Task: estimate the r²SCAN result for AgBa2In (space group P2_1/m).
Answer: absorption of a small sphere in water (400 to 700 nm) 29 μm²/μm³ and absorption of a small sphere in water (700 to 1350 nm) 7.4 μm²/μm³

Q: What does HSE06 give for BaCl6Mn (space group C2/c)?
A: The calculated least direct gap is 1.96 eV.

Task: estimate the r2SCAN+U result for BiFeO6Sc2 (space group R3).
Answer: mean spins with what they induce (Fe) 5 μB

Task: estimate the r2SCAN+rVV10 result for LiPaSn2S5 (space group Cmc21).
Answer: electrons per atom (filled shells, S 3p) 4.5 and band centre from the valence band top (filled shells, S 3p) -2.95 eV

Q: What does r2SCAN+U give for AtFeNa2O6 (space group P2_1/c)?
A: The formation energy is -1.17 eV/atom.

Q: What does r²SCAN give for NbVCrRu (space group P4mm)?
A: The interband ε2 (3 eV) is 31 and the interband ε2 (5 eV) is 13.

Q: What does r2SCAN+rVV10 shifted to the HSE06 gap give for Br2NpO (space group Cm)?
A: The calculated onset above band gap is 0.16 eV, the onset of direct absorption at 10 per μm is 2.82 eV, the direct absorption at 589 nm is 0.00 per μm and the efficiency of an ideal solar cell 0.5 μm thick by direct absorption is 7.7 %.

Task: estimate the r²SCAN result for Al6CuLa (space group P4/mmm).
Answer: wavelength (dip in reflectance) 650 nm and reflectance (dip in reflectance) 57 %

Task: estimate the r2SCAN+rVV10 result for AuVTe4 (space group C2/m).
Answer: magnetic moment 0.00 μB/atom

Q: What does r²SCAN give for CuPd3Zn2 (space group P4/mmm)?
A: The unscreened plasma energy of free electrons is 6.36 eV, the least unscreened plasma energy over polarisations is 5.95 eV, the plasmonic quality −ε1/ε2 at 633 nm is 0.47, the sunlight absorbed by an opaque piece is 35 %, the daylight through a 10 nm film is 30 % and the width of hyperbolic range is 0.00 eV.

Task: estimate the r²SCAN result for GaHfZn (space group C2/m).
Answer: quadrupole coupling size (Zn) 7.81 MHz, highest NQR line (Zn) 2.23 MHz, field gradient Vzz (Ga) 5.68 ×10²¹ V/m², field gradient's asymmetry (Ga) 0.09, quadrupole coupling size (Ga) 23.5 MHz and highest NQR line (Ga) 11.8 MHz

Q: What does r²SCAN give for Mo2Rh9Zn (space group P4/mmm)?
A: The plasma frequency is 4.91 eV, the rms Fermi velocity is 4.31 ×10⁵ m/s, the resistivity times mean free path is 9.45 ×10⁻¹⁶ Ω m², the lowest plasma frequency is 3.82 eV, the highest plasma frequency is 5.37 eV and the resistivity times mean free path along best axis is 7.85 ×10⁻¹⁶ Ω m².

Q: What does r²SCAN give for W4Mo5 (space group I4/mmm)?
A: The permittivity at 633 nm (ε1) is 3.7 and the permittivity at 633 nm (ε2) is 30.

Q: What does HSE06 give for O3Rb (space group P2_1)?
A: The sizes of the largest moments within atomic spheres (O) is 0.30 μB.

Task: estimate the HSE06 result for AcAg2F8Hg (space group P-1).
Answer: sizes of the largest moments within atomic spheres (Ag) 0.34 μB

Task: estimate the r2SCAN+rVV10 result for C7H9N3O4 (space group P-1).
Answer: electrons per atom (filled shells, C 2p) 2.6, band centre from the valence band top (filled shells, C 2p) -4.99 eV, electrons per atom (filled shells, H 1s) 0.6, band centre from the valence band top (filled shells, H 1s) -6.83 eV, electrons per atom (filled shells, O 2p) 4.5 and band centre from the valence band top (filled shells, O 2p) -3.74 eV